Computed values

Formula  Case  Functional  Remark  Et − Ev (+1/0), a-InGaZnO4 [eV]  Et − Ev (0/-1), a-InGaZnO4 [eV]
defect complex of an oxygen vacancy and an added nitrogen atom near the a-SiO2/a-InGaZnO4 heterointerface (model 2)  in the amorphous InGaZnO4, 3.2 Å away from interface 1  HISS  one site in one model; a metastable level in HSE06; the same calculation in HSE06 missed its lab check  1.76  1.59